When a C atom (in C9H17N2O3Zr; bonded to H, 2 C and Zr; C-C 1.42 to 1.49 Å, C-Zr 2.43 Å; one of 2 alike) of the adsorbed product of the step O-Zr(C5H5)(NMe2)2* + O3 → O-Zr(NMe2)2(C5H5O3)* (earlier: ZrCp(NMe2)3 binds at O-H and loses NMe2 as HNMe2) on α-cristobalite SiO2(101) surface with 4.9 single silanol groups per nm² (coverage 0.61 per nm²) is calculated with r2SCAN ΔSCF on r2SCAN+rVV10 geometries (remark: not checked against measurements; the product may have lower forms), the core-level C 1s binding-energy shift (relative to C bonded to H, 2 C and Zr in gaseous ZrCp(NMe2)3) is 0.02 eV, the initial-state part of the C 1s shift (relative to C bonded to H, 2 C and Zr in gaseous ZrCp(NMe2)3) is 0.74 eV and the final-state (screening) part of the C 1s shift (relative to C bonded to H, 2 C and Zr in gaseous ZrCp(NMe2)3) is -0.72 eV.

We ran r2SCAN+rVV10 on the etch step HCl(g) → Cl (on 3 Pd) + H (on 3 Pd) (HCl breaking its H-Cl bond) on Pd(111) at zero adsorbate coverage (1.05 nm² cell) (remark: not checked against measurements; r2SCAN+rVV10's magnetism here may be an artefact) and found that its adsorption energy before reaction (negative if bound) is -0.51 eV and its reaction energy (from the separated reactants to the product) is -1.62 eV.

We ran rev-vdW-DF2 on the reaction CH2* → CH* + H* on Co/Si-terminated CoSi2(110) (remark: this method missed its lab check; a much lower path may exist) and found that its activation barrier from the adsorbed reactant is 1.30 eV.

We ran r²SCAN on InAlP2 (space group P-4m2) in which Zn replaces 3.12% of the Al atoms (3.4×10²⁰ cm⁻³) (ordered alloy, periodic array of neutral dopants, at the undoped r2SCAN lattice, no spin-orbit coupling) (remark: not checked against measurements) and found that its number of free holes per dopant is 1.